Computed values

At the r²SCAN level, a random alloy of Ni0.254Co0.746 in Fm-3m shows a volume of 10.7 Å³ per atom. According to r2SCAN+U, Mg₄NiO₅ in No. 12 has a volume of 9.2 Å³ per atom. According to r²SCAN, SrY2S4 in Pnma has a volume of 24.6 Å³ per atom. At the r2SCAN+U level, a random substitutional alloy of Gd₀.₇₅Ca₀.₂₅TiO₃ in No. 62 shows a volume of 11.7 Å³ per atom. At the r²SCAN level, a random substitutional alloy of La₂MgRh₀.₅Ti₀.₅O₆ in No. 14 shows a volume of 12.3 Å³ per atom. At the r²SCAN level, a random substitutional alloy of (Zn₀.₃₇₅Mg₀.₆₂₅)₂PN₃ in No. 36 shows a volume of 10.7 Å³ per atom. According to r²SCAN, Fe₃N₂ in No. 57 has a volume of 10.6 Å³ per atom. At the r2SCAN+rVV10 level, LiSe2Br6 in C2/m shows a volume of 29.0 Å³ per atom. According to r2SCAN+rVV10, Ag₃PdBr₈ in No. 166 has a volume of 26.9 Å³ per atom. According to r²SCAN, SnV₂O₇ in No. 205 has a volume of 16.9 Å³ per atom. According to r2SCAN+U, Mo2O3 in R-3c has a volume of 12.0 Å³ per atom. According to r2SCAN+rVV10, a random alloy of Pb0.257Ba0.743Te in Fm-3m has a volume of 40.9 Å³ per atom.